gaseous AlBr3(OMe2), name: tribromo(dimethyl ether)aluminium by ωB97X-D3(BJ) => shortest Al–Br bond length (central atom to ligand) 2.260 Å, center-to-ligand d_max(Al–Br) 2.270 Å, interatomic distance d(Al-O) 1.914 Å, min ∠Br-Al-Br 115 deg, largest ∠Br–Al–Br 116 deg, smallest angle between Al–Br and Al–O bonds at the same Al atom 100 deg